O10 Sn2 Ti3 [No. 35] (temperature: 300) was studied in PET-MAD, anharmonic (SCPH), on a structure that the potential relaxed and DFT didn't, where its anharmonicity σ, without zero-point motion, at 300 K by SCPH in a learned potential equals 0.28. Ge2 In2 O7 [No. 12] (temperature: 300) was studied in PET-OMat, anharmonic (SCPH), on a structure that the potential relaxed and DFT didn't, where its anharmonicity σ, without zero-point motion, at 300 K by SCPH in a learned potential equals 0.25.